Simulation summary

GaF3 (space group No. 167) by the RPA on formation and cohesion (on r2SCAN's orbitals) -> random-phase-approximation (RPA) formation energy -2.81 eV per atom, cohesive energy in the random-phase approximation 4.04 eV per atom [experimental value: formation enthalpy -1163 kJ/mol (hexagonal), cohesive energy 4.35 eV per atom (heats of formation)]
beta-B2O3 (space group No. 36) by the RPA on formation and cohesion (on r2SCAN's orbitals) -> random-phase-approximation (RPA) formation energy -2.58 eV per atom, cohesive energy in the random-phase approximation 6.29 eV per atom [experimental value: B2O3 (phase not stated): formation enthalpy -1263.6 kJ/mol, or -2.6193 eV/atom (298 K), cohesive energy 754.43 kcal/mol (single crystal, atomization enthalpy at 298.15 K)]
Zr2Mo2C3 (space group No. 166) by the RPA on formation and cohesion (on r2SCAN's orbitals) (remark: from hcp Zr) -> random-phase-approximation (RPA) formation energy -0.58 eV per atom
Nb2V3Si (space group No. 194) by the RPA on formation and cohesion (on r2SCAN's orbitals) -> random-phase-approximation (RPA) formation energy -0.32 eV per atom
La3Si2 (space group No. 127) by the RPA on formation and cohesion (on r2SCAN's orbitals) -> random-phase-approximation (RPA) formation energy -0.636 eV per atom
LaIr2Ge2 (space group No. 129) by the RPA on formation and cohesion (on r2SCAN's orbitals) -> random-phase-approximation (RPA) formation energy -0.796 eV per atom
PbVF6 (space group P-1) by the RPA on formation and cohesion (on r2SCAN's orbitals) -> random-phase-approximation (RPA) formation energy -2.71 eV per atom
cubic SrF2 by the RPA on formation and cohesion (on r2SCAN's orbitals) -> random-phase-approximation (RPA) formation energy -4.19 eV per atom, cohesive energy in the random-phase approximation 5.19 eV per atom [experimental value: formation enthalpy -1218 kJ/mol (298 K), cohesive energy 5.29 eV per atom (fluorite)]